Simulation summary

Calculations on the (010) surface of Cs2Ge3Te5 in C2/m (8.7 Å film) with r²SCAN yield a vacuum work function of 4.25 eV.
With GGA-PBEsol, we obtain for a (100)-oriented FeWBaP2 surface in I-4m2 (5.8 Å film) a vacuum work function of 3.54 eV.
With HSE, we obtain for a (110)-oriented CoTa surface in Cmcm (8.5 Å film) a vacuum work function of 4.11 eV.
Calculations on a (101)-oriented Zn4Sc5La surface in P4/mmm (6.5 Å film) with r²SCAN+SOC yield a vacuum work function of 3.47 eV.
With r²SCAN, we obtain for a (11-20)-oriented Ir3Mn surface in P-6m2 (4.0 Å film) (remark: doubtful) a vacuum work function of 4.87 eV.
Calculations on a (10-10)-oriented PtLa2As2 surface in P6_3/mmc (7.5 Å film) with HSE yield a vacuum work function of 3.22 eV.
With N12, we obtain for a (101)-oriented Pt3Mg5 surface in I4/mcm (7.0 Å film) a vacuum work function of 3.39 eV.
Calculations on a (110)-oriented CoMnVSi surface in F-43m (5.9 Å film) with r²SCAN (remark: doubtful) yield a vacuum work function of 4.59 eV.
Calculations on a (010)-oriented Al4GaIr surface in I4_1/amd (10.5 Å film) with rev-vdW-DF2 yield a vacuum work function of 4.66 eV.
With LDA, we obtain for a freestanding sheet of CuGeO3 in C2/m (2 layers) (remark: not the ground state; doubtful: the run may have ended in a false, metastable or unconverged electronic or spin state) a vacuum work function of 6.60 eV.
With r²SCAN+SOC, we obtain for a (101)-oriented PtIr8 surface in I4/mmm (13.9 Å film) a vacuum work function of 5.30 eV.
With HISS, we obtain for the (100) surface of ZrWCoSi2 in I-4m2 (7.5 Å film) (remark: doubtful) a vacuum work function of 4.42 eV.
Calculations on a (10-10)-oriented Fe3Cr3GeAs2 surface in P-62m (15.3 Å film) with HISS (remark: doubtful) yield a vacuum work function of 4.23 eV.
Calculations on a (100)-oriented V5Ti surface in Cmmm (6.4 Å film) with r²SCAN+D3(BJ) yield a vacuum work function of 4.91 eV.
With r²SCAN, we obtain for a (110)-oriented Al4Co5W surface in P4/mmm (7.8 Å film) a vacuum work function of 4.84 eV.
With HSE, we obtain for a (100)-oriented GaNiLa2Si2 surface in Imm2 (6.2 Å film) a vacuum work function of 3.65 eV.
Calculations on a (100)-oriented SnCuAg2Se4 surface in I-42m (8.5 Å film) with BEEF-vdW yield a vacuum work function of 5.24 eV.
Calculations on a (110)-oriented Ga4Rh5Ti surface in P4/mmm (8.3 Å film) with r²SCAN yield a vacuum work function of 4.74 eV.
With MVS, we obtain for a thin film exposing the (100) face of Ga3ZnLa (about 9 Å thick) a vacuum work function of 4.22 eV.
Calculations on the (110) surface of In3Ga2Te5 in I4/mmm (9.1 Å film) with LDA yield a vacuum work function of 4.98 eV.
With GGA-PBEsol, we obtain for a (110) film of LaIn (about 14 Å thick, with Cd for the outermost In) a vacuum work function of 3.13 eV.
With r²SCAN, we obtain for a thin film exposing the (10-10) face of In2La6Sb (about 8 Å thick (on the ordered crystal's own axes), with Al for the outermost In) a vacuum work function of 2.98 eV.
Calculations on a (110)-oriented PdPtTe4 surface in C2/m (7.9 Å film) with HISS yield a vacuum work function of 4.99 eV.
With HSE, we obtain for a (11-20)-oriented GaZnTa4C2 surface in P-6m2 (6.2 Å film) a vacuum work function of 3.68 eV.
With optPBE-vdW, we obtain for a (0001)-oriented AgPt4 surface in R-3m (11.6 Å film) a vacuum work function of 6.00 eV.
Calculations on a (111)-oriented Ga6NiLa2 surface in Fm-3m (20.4 Å film) with r²SCAN+rVV10 yield a vacuum work function of 4.05 eV.
With r²SCAN, we obtain for a thin film exposing the (010) face of NbTa2AsP2 (about 15 Å thick ({10-10} on the underlying hexagonal axes)) a vacuum work function of 4.27 eV.
Calculations on a (110)-oriented Ni3Rb2S4 surface in Fmmm (5.0 Å film) with GGA-PBEsol yield a vacuum work function of 3.06 eV.
With vdW-DF2, we obtain for a (100) film of AgAl (about 9 Å thick ({110} on the underlying cubic axes), with In for the outermost Al) a vacuum work function of 4.49 eV.
Calculations on a (11-20)-oriented Pd2HfP2 surface in P-3m1 (3.9 Å film) with r²SCAN yield a vacuum work function of 4.76 eV.
With SG4, we obtain for a (110)-oriented Al5Ni2Rh2Ir surface in P4/mmm (8.3 Å film) a vacuum work function of 4.76 eV.
Calculations on the (110) surface of HfTi4C5 in I4/mmm (6.6 Å film) with optB88-vdW yield a vacuum work function of 4.55 eV.